| formula | symmetry | case | theory | cubic forces at classical thermal displacements percent of harmonic | four phonon percent of heat carrying phonons scattering | tunnelling percent of conductivity |
|---|---|---|---|---|---|---|
| Sm2TiO5 | Pnma | at 600 K | r2SCAN meta-GGA | 20 | 7 | 20 |
| betaI-lithium cobalt silicate | - | at a temperature of 300 K | r2SCAN+U | 17 | 5 | 3 |
| ytterbium oxysulfide (Yb₂O₂S) | P3̄m1 | at a temperature of 300 K | r2SCAN meta-GGA | 16 | 6 | 0.00 |
| CuPt-ordered GaAlAs2 | R3m | at 600 K | r2SCAN meta-GGA | 22 | 18 | 0.00 |
| MoPO₄ | Cmcm | at a temperature of 300 K | r2SCAN+U | 13 | 5 | 1 |
| NbV3O8 | Cm | at 600 K | r2SCAN+U | 23 | 13 | 21 |
| TaAs | I41md | at 600 K | r2SCAN meta-GGA | 18 | 4 | 1 |
| Ca3SeS2 | P-3m1 | at 300 K | r2SCAN meta-GGA | 18 | 12 | 2 |
| Al₁₀MgO₁₆ | R3m | at a temperature of 600 K | r2SCAN meta-GGA | 16 | 4 | 15 |
| V₂FeO₆ | C2/m | at a temperature of 300 K | r2SCAN+U | 15 | 8 | 10 |
| VCr₃AlS₈ | R3m | at a temperature of 300 K | r2SCAN meta-GGA | 17 | 3 | 2 |
| CoMn₂Ge | Imm2 | at a temperature of 600 K | r2SCAN meta-GGA | 23 | 11 | 11 |